First-principles data

Crystal, Symmetry, Case, Method, Remark, Result, measured
SrMgPdZn, R3m, "Ca substituting for Sr, 1 in 13", r²SCAN+SOC, doubtful: it includes the strain energy of another functional's geometry, substitutional energy 0.1 eV, -
hexagonal HgO, -, "point defect Mn_Hg, 1 of 12 replaced", DD-r²SCANH, -, calculated max. energy gap near EF 0.921 eV; calculated energy separation between the highest filled and lowest empty states 0.539 eV; net spin magnetic moment per cell 5 Bohr magnetons; largest local spin magnetic moment μ_spin 4.093 Bohr magnetons, undoped HgO (Pnma): band gap 2.15 eV (300 K)
BaCaBiBr, R-3m, "neutral point defect Ca_Bi, 32-atom supercell", HISS, -, calculated max. energy gap near EF 0.666 eV; calculated energy separation between the highest filled and lowest empty states 0.666 eV; net spin magnetic moment per cell 1 Bohr magnetons; largest local spin magnetic moment μ_spin 0.200 Bohr magnetons, -
L12 TaIr3, Pm-3m, "Pd substituting for Ir, 1 in 24", r2SCAN, -, D(E) averaged from about 0.4 eV below to about 0.4 eV above EF 0.348 states/eV per atom, -
Hf4VN4, I4/m, "(110) surface, 14.6 Å thick layer", PBEsol+DMFT, -, largest long-lived d-shell local moment in the paramagnetic state 0.993 Bohr magnetons; largest equal-time local magnetic moment of any d shell 2.060 Bohr magnetons; QP mass enhancement 1.526, -
CuAu5Ag2In6Sn2, Fmm2, -, SG4, doubtful: it includes the strain energy of another functional's geometry, formation energy from the elements -0.1 eV/atom, -
Pt4Ni5, C2/m, -, PBEsol, -, lowest zone-center optical phonon frequency (negative if imaginary) 76.19 cm^-1, -
Pd2Si, Fm-3m, "point defect Ga_Si, 1 of 8 replaced", r2SCAN, -, D(E) averaged from about 0.4 eV below to about 0.4 eV above EF 0.416 states/eV per atom, -
GaCl, C2/m, "neutral point defect Cl_Ga, 32-atom supercell", HSE06+D3(BJ), doubtful, net spin magnetic moment per cell 0.500 Bohr magnetons; largest local spin magnetic moment μ_spin 0.066 Bohr magnetons, -
Cu14ZnSn, Amm2, -, PBEsol, -, D(E) averaged from about 0.4 eV below to about 0.4 eV above EF 0.308 states/eV per atom, -
ordered GaP0.5Sb0.5, I-42d, "point defect Ge_P, 1 of 10 replaced", PET-MAD-S 1.6 (machine-learned potential), -, substitutional energy 0.9 eV, -
Ti2TaSn, P42/mmc, "point defect Mn_Ti, 1 of 16 replaced", PBEsol, -, substitutional energy 0.6 eV, -